Simulation summary

Q: What does DFT-r2SCAN give for AgVF6 (C2/m)?
A: The avg. Bader charge (Ag) is 0.96 e, the avg. Bader charge (V) is 2.61 e and the avg. Bader charge (F) is -0.60 e.

Q: What does r2SCAN+rVV10 give for Rb2IrCl4F2 (C2/m)?
A: The site-averaged Ir spin moment (incl. induced contributions) is 1 Bohr magnetons.

Q: What does DFT-r2SCAN give for La3Pt4Ga2 (C2/m)?
A: The number of 5d electrons per lanthanum atom in filled states is 2.0, the centre of gravity of the occupied La 5d states with respect to the Fermi energy is -2.70 eV, the number of 4f electrons per lanthanum atom in filled states is 0.2, the centre of gravity of the occupied La 4f states with respect to the Fermi energy is -2.29 eV, the number of 5d electrons per platinum atom in filled states is 8.9 and the centre of gravity of the occupied Pt 5d states with respect to the Fermi energy is -3.56 eV.

Q: What does r2SCAN+U give for YFeF6 (Fm-3m)?
A: The dE_g/dP is -2.7 meV/GPa, the theoretical band-gap deformation potential dE_g/d ln V is 0.25 eV, the theoretical rate of change of the minimum vertical gap with the natural logarithm of volume is 0.22 eV, the volume dependence of the magnetic moment, ∂ln m/∂ln V is 0.01 and the inverse volume compressibility is 92.8 GPa.

Q: What does DFT-r2SCAN give for NiAs-type platinum monobismuthide?
A: The Vzz(Bi) is 0.95 ×10²¹ V/m², the EFG asymmetry (Bi) is 0.00, the modulus of the bismuth nuclear quadrupole coupling e²Qq/h is 9.67 MHz and the position of the highest-frequency peak in the bismuth NQR spectrum is 1.61 MHz.

Q: What does r2SCAN+rVV10 give for C13H8I2O (Ccc2)?
A: The Vzz(O) is -17.9 ×10²¹ V/m², the EFG asymmetry (O) is 0.22, the modulus of the oxygen nuclear quadrupole coupling e²Qq/h is 11.1 MHz, the position of the highest-frequency peak in the oxygen NQR spectrum is 3.30 MHz, the Vzz(I) is 107 ×10²¹ V/m² and the EFG asymmetry (I) is 0.08.

Task: estimate the DFT-r2SCAN result for Sc4AlC2S (P-6m2).
Answer: absorption cross section per unit volume of a small sphere in water from 400 to 700 nm 18 μm²/μm³ and absorption cross section per unit volume of a small sphere in water from 700 to 1350 nm 6.9 μm²/μm³

Task: estimate the DFT-r2SCAN result for Ti3NiO (Cmcm).
Answer: ΔHf -1.4 eV atom⁻¹

Q: What does DFT-r2SCAN give for Ti6Zn2CN (Fm-3m)?
A: The net spin moment is 0.1 μB per atom.

Q: What does DFT-HSE06 give for Eu5Re2O12 (C2/m)?
A: The theoretical Eg is 0.0 eV.

Q: What does DFT-r2SCAN give for Sc6AuAs2Se3 (C2/m)?
A: The second-order elastic constant C44 is 70.8 GPa, the second-order elastic constant C55 is 34.7 GPa, the second-order elastic constant C66 is 31.7 GPa, the second-order elastic constant C15 is 17.3 GPa, the second-order elastic constant C25 is -9.3 GPa and the second-order elastic constant C35 is -10.9 GPa.

Q: What does DFT-r2SCAN give for Y3SnN2 (P63/mmc)?
A: The imaginary part of the interband dielectric function at 3 eV is 6.2 and the imaginary part of the interband dielectric function at 5 eV is 7.2.